Calculated properties

Calculations on the reaction cyclo[C(C(C)(CH))CHCHC(CH2)CHCH]* → cyclo[C(CC)CHCHC(CH2)CHCH]* + CH* on Ru(0001) with rev-vdW-DF2 (remark: not checked against measurements) yield an energy of reaction with all species adsorbed separately of -0.15 eV.
With optB88-vdW//rev-vdW-DF2, we obtain for the reaction HF* + O* → OH* + F* on Ir(111) (remark: not checked against measurements) an energy of reaction with all species adsorbed separately of 0.15 eV.
With rev-vdW-DF2//r2SCAN+rVV10, we obtain for the reaction O-AlMe2* → O-Al(CH2)* + CH4 (hydrogen transfer between ligands; following O-H* + AlMe3 → O-AlMe2* + CH4; the grafted Al is bonded to one O and one OH of the surface) on α-cristobalite SiO2(101) with 4.9 single silanols per nm² (1.63 nm² cell) (remark: not checked against measurements; other bonds change too) a ΔE$_{rxn}$ (separated products) of -0.87 eV, a reaction energy, final state = products on the surface before desorption of -0.99 eV and a desorption energy of the gas-phase product of 0.12 eV.
With optB88-vdW//r2SCAN+rVV10, we obtain for the reaction SiMe3(NHSiMe3) → SiMe3* + NHSiMe3* (SiMe3(NHSiMe3) = hexamethyldisilazane) on pristine Cu(111) (0.88 nm² cell) (remark: not checked against measurements) a ΔE$_{r}$ for forming the adsorbed products from the non-interacting reactants of -0.31 eV.
Calculations on the reaction GaMe3 → GaMe2* + Me* (GaMe3 = trimethylgallium) at a full inhibitor layer of (dimethylamino)trimethylsilane (bound by SiMe3(NMe2) → SiC5H14N* + ½ H2; 2.0 per nm²) on bare Mo(110) (1.54 nm² cell) with rev-vdW-DF2//r2SCAN+rVV10 (remark: not checked against measurements; the inhibitors move aside, over an unknown barrier) yield a ΔE$_{r}$ for forming the adsorbed products from the non-interacting reactants of -1.60 eV.
With optB88-vdW//rev-vdW-DF2, we obtain for HCHO(ads) → HCO(ads) + H(ads) on Ni-terminated δ-Ni$_{2}$Si(100) (axes b < a < c) (remark: not checked against measurements) an energy of reaction with all species adsorbed separately of -0.01 eV.
Calculations on the reaction BuSH → C4H9* + S* + H* (in which further bonds part too; BuSH = butanethiol) on pristine W(110) (1.13 nm² cell) with r2SCAN+rVV10 (remark: not checked against measurements; other bonds change too) yield an annealed-surface reaction energy, separated reactants to adsorbed products of -5.55 eV.
With rev-vdW-DF2, we obtain for the reaction ZnF* + H* → Zn* + HF* on Rh(111) (remark: this method puts whole depositions too far uphill) an energy of reaction with all species adsorbed separately of 0.79 eV.
Calculations on the reaction CH3C* → CH2C* + H* on Al/Sc-terminated Al3Sc(111) with optB88-vdW//rev-vdW-DF2 (remark: not checked against measurements) yield an energy of reaction with all species adsorbed separately of -0.10 eV.
Calculations on the reaction Al(C2H5)2F* → Al(C2H5)2* + F* on Al/Ni-terminated NiAl(110) with RPBE//rev-vdW-DF2 (remark: this method puts whole depositions too far uphill) yield an energy of reaction with all species adsorbed separately of 0.44 eV.
With rev-vdW-DF2//r2SCAN+rVV10, we obtain for the reaction [C2H5O]* + HfCl4 → Cl* + [C2H5O]HfCl3 at a full inhibitor layer of ethanol (bound by EtOH + OH* → C2H5O* + H2O; 5.9 per nm²), less one molecule per cell, on amorphous HfO$_{2}$ with 6.7 OH/nm² (1.19 nm² cell) (remark: not checked against measurements; in the adsorbed product the ligand only bridges to the surface; one patch of a glass that a learned potential made) a ΔE$_{r}$ for forming the adsorbed products from the non-interacting reactants of -1.20 eV.
Calculations on CH$_{3}$OH* dissociation into CH$_{3}$* and OH* on Co(0001) with rev-vdW-DF2 (remark: not checked against measurements) yield an energy of reaction with all species adsorbed separately of -0.97 eV.
With optB88-vdW//r2SCAN+rVV10, we obtain for the reaction Cl* + Ge2H6 → H* + GeH2(GeH3)Cl on Cl-capped silicon (100)-(2×1) surface, one Cl on each atom of the dimers (1.18 nm² cell) (remark: not checked against measurements) a ΔE$_{r}$ for forming the adsorbed products from the non-interacting reactants of 0.01 eV, an energy of the separated products relative to the separated reactants of 0.22 eV and an E$_{des}$ of the gaseous product of 0.21 eV.